First-principles data

1. O vacancy near the interface of a-HfO$_{2}$ on ML WS$_{2}$, distance to interface 1 = 6.1 Å, in a-HfO$_{2}$, Hf coordination number 3: HSE06+D3(BJ) (remark: one site in one model; one charge is only metastable; includes a wider rearrangement of the stack; not converged with the cell's size; a lower structure may be missing; this method missed its lab check; includes rebonding) vertical level above valence band of monolayer WS2 (charge +1 to +2) 1.19 eV, E$_{relax}$ after vertical transition (+1 → +2) 1.62 eV, total mass-weighted displacement, +2/+1 24.0 amu^½ Å